Q: What does r2SCAN+rVV10 give for the etch step (*N)3Si(NH2) + HF(g) → (*N)2SiF(NH2) + *NH (HF breaking the Si-N back bond) on amorphous Si<sub>3</sub>N<sub>4</sub> substrate covered with NH<sub>2</sub> at 4.3 per nm² and NH at 4.3 per nm² (reacting Si initially has N nearest neighbors at 1.72, 1.75, 1.77 and 1.77 Å and loses its bond to the one at 1.77 Å, 1.16 nm² cell) (remark: one patch of a glass that a learned potential made; one site of one small amorphous model; the saddle covers only a later part of the step; the surface is metastable, as it has a lower form; so low a frequency is only rough)?
A: The lower limit on the imaginary-mode frequency ν<sub>i</sub> at the saddle point is 158 cm-1.